According to PBEsol, a neutral Sb-on-Os antisite in BaOs4Sb12 in Im-3 (34-atom cell, from the pure elements) has a formation enthalpy of 0.87 eV.